Simulation summary

Task: estimate the r²SCAN with independent particles and HSE06's gap, where absorption reaches 1 per μm result for the calcium zirconium oxide CaZr2O5 (P2_1/c) (remark: 0.41 eV above the gap).
Answer: photon energy at which absorption reaches 1 per μm 5.37 eV

Task: estimate the r²SCAN, without spin-orbit coupling, over all directions result for HgZnSiO4 (I-4).
Answer: mean electron effective mass 0.35 m_e

Q: What does r²SCAN give for Nd3MoCr2B12 (C2/m)?
A: The density is 6.53 g/cm³, the energy above competing phases is 13 meV/atom and the states at Fermi level is 0.06 per eV per atom.

Q: What does Boltzmann equation in the hybrid HSE06 give for theta-alumina (temperature: 300, grain: 1)?
A: The mean lattice thermal conductivity at 300 K by the Boltzmann equation in HSE06 is 36.59 W/(m K), the lattice thermal conductivity in its worst direction at 300 K by the Boltzmann equation in HSE06 is 27.30 W/(m K), the ratio of the best direction's lattice thermal conductivity to the worst's at 300 K by the Boltzmann equation in HSE06 is 1.75, the mean width of the phonons, as a share of their frequency, at 300 K by the Boltzmann equation in HSE06 is 0.74 %, the share of the lattice thermal conductivity that is tunnelling between modes at 300 K by the Boltzmann equation in HSE06 is 1.23 % and the mean lattice thermal conductivity in grains of 1 nm at 300 K by the Boltzmann equation in HSE06 is 2.59 W/(m K).
Measurements on Al2O3 (alumina) find a thermal conductivity of 35 W/(m K).